Computed values

ωB97M-V/SMD//B3LYP-D4 with no outer waters and a literature proton hydration energy gives the acid dissociation [SnF(OH)3(H2O)2] ⇌ [SnF(OH)4(H2O)]⁻ + H⁺ in water (remark: this method missed its lab check; the method's mean absolute error on like measurements is 4.1 log units) an acid dissociation constant (pKa) at 25 °C of 3.3 and a standard reaction free energy ΔG° at 25 °C of 18.7 kJ/mol.

PBEsol on HSE06 geometries gives the (Mg_In–V_In) defect complex in bixbyite In2O3 (Ia-3) (charge 0, spin 1, on the In site with 6 O at a mean 2.18 Å and the In site with 6 O at a mean 2.19 Å, about C1 symmetry, nucleus: Mg with 5 O at 2.00 to 2.16 Å, part of the defect, 2.84 Å from the atom with the most spin) (remark: the isotropic part lacks core polarization) an isotropic HFCC of magnesium-25 of 0.07 MHz and a magnesium-25 anisotropic HFCC b defined by A∥ = a_iso + 2b of -0.15 MHz.

HSE06-D3(BJ)//r2SCAN+rVV10 predicts that the etch step (*Si)GeHCl2 + HF(g) → *SiH + GeHCl2F(g) (HF breaking the last Ge-Si back bond) on Si(111):H (1 H per top Si) (cell area 1.15 nm²) (remark: its k-points omit Γ, so the gap may be too wide) has a vacuum-referenced energy of the slab's lowest unoccupied state after reaction and desorption of any volatile product of -3.46 eV.

a mean-field microkinetic model on rev-vdW-DF2 (worse than guessing on published processes) gives Al3Sc thermal ALD with alternating ScBr3 and Al(C2H5)3 pulses, ScBr3 first, on Al3Sc(111) with mixed Al–Sc termination (doses: 10 Pa for 2 s then 100 Pa for 10 s, with 5 s purges) (remark: this model missed its lab check; no growth of Al3Sc, with solid C favoured; that may be false, as this functional puts deposition too far uphill; growth may be false, as a reactant would probably just condense; a gap in growth may be false, as a full layer can jam in the model) a net Al loading per cycle at T = 200 °C of 0.00 atoms/nm², a net Sc loading per cycle at T = 200 °C of 0.00 atoms/nm², a net Al loading per cycle at T = 300 °C of 0.13 atoms/nm² and a net Sc loading per cycle at T = 300 °C of 0.00 atoms/nm².